Simulation summary

## LiCoCl3 (R3c)
r2SCAN+U+rVV10 results
maximum altermagnetic splitting ΔE_max: 0.16 eV
stabilization energy of the best altermagnetic state over the best non-altermagnetic state: 8.4 meV per magnetic atom